Simulation summary

[HISS] interstitial O near the interface of SiO2 on Si0.5Ge0.5(001) strained to Si, 3.7 Å into amorphous SiO2 from interface 2, bonded to 1 O + 1 Si at charge 0 and to 2 Si at charge -2 (remark: one site in one model; shallow levels aren't counted; its depth differs with its charge): stable charge across the gap of Si0.5Ge0.5 = -2 e
[HSE06] a Si dangling bond (backed by two Si and one Ge) with added F near the interface of HfO2/SiO2 on Si0.5Ge0.5(001) strained to Si, 0.6 Å into the Si0.5Ge0.5 from interface 4, the lower (001) face of Si0.5Ge0.5 against SiO2 (remark: one site in one model; shallow levels aren't counted; a lower structure may be missing): stable charge across the gap of Si0.5Ge0.5 = 0.00 e